DFT results

ScGa3C3 (space group P63/mmc)
functional: r2SCAN meta-GGA
volume per atom: 12.1 Å³ per atom

CoN2V3 (space group #194)
functional: r2SCAN meta-GGA
remark: doubtful
net magnetization: 0.36 Bohr magnetons per atom

Co3IrZr2 (space group #166)
functional: PET-OMat-S (machine-learned potential)
elastic constant C44: 86.78 GPa
ν_VRH: 0.301
v_L (polycrystal): 5.261 km/s
polycrystalline transverse sound velocity: 2.808 km/s
Θ_D (elastic): 382.5 K

Ga3Ni7 (space group #12)
functional: DFT (PBEsol)
density of states N(E) averaged over approximately E_F ± 0.2 eV: 0.730 states/eV per atom
Hill-averaged shear modulus G_H: 76.95 GPa
Young's modulus (Voigt–Reuss–Hill average): 204.6 GPa
ν_VRH: 0.330
v_L (polycrystal): 5.728 km/s
polycrystalline transverse sound velocity: 2.888 km/s